crystal  case  method  remark  average O-Al back-bond ICOHP before surface modification (bonds that stay intact, surface O that receives 1 added H) [eV]  ⟨ICOHP⟩ of intact O–Al backbonds, after modification, surface O with 1 added H [eV]
initially pristine α-Al2O3(0001) with HF adsorbed at 10.2 nm⁻²  1.37 nm² supercell  r2SCAN+rVV10  a rebuilt layer, which a real surface needn't reach; from a provisional projection  -5.61  -4.49